Calculated properties

Formula	Space group	System	experiment	Method	Remark	Result
Ge2SSe	P21/m	-	-	LDA	-	hole mass (harmonic mean over directions) 0.586 m_e
Ni2ZnGe	Fm-3m	neutral Zn vacancy, 32-atom cell	-	GGA-PBEsol	-	density of states within about 0.4 eV of the Fermi level 0.539 states/eV per atom
bismuth sulfoiodide (BiSI)	Pnma	(010) surface plane, 4.2 Å film	BiSI (Pnma): ionisation energy 6.1 eV (approximate, BiOI contamination on sample surface)	HSE06@PBE	-	ionization energy 6.9 eV
Ta3S5Te	Cm	nanosheet, 2 layers	-	PBE+D3(BJ)	doubtful	work function 5.3 eV
Si6C3SnGe2	Cm	(010) surface plane, 16.2 Å film	-	r2SCAN+SOC	doubtful: it includes the strain energy of another functional's geometry	surface energy 1.3 J/m2
Ta2O5	Cmmm	(010) surface, 13.0 Å film	-	GGA-PBEsol	-	ionization energy 5.6 eV
Tc2NbTa	Fm-3m	(110) surface plane, 9.0 Å film	-	GGA-PBE	-	mean distance to the nearest neighbour 2.676 Å; distance between the film's outermost nuclei 6.702 Å; shortest distance between two atoms 2.628 Å
ZrMoN2	P-6m2	(11-20) surface, 7.5 Å film	-	GGA-PBE	-	mean distance to the nearest neighbour 2.110 Å; distance between the film's outermost nuclei 6.153 Å; shortest distance between two atoms 2.024 Å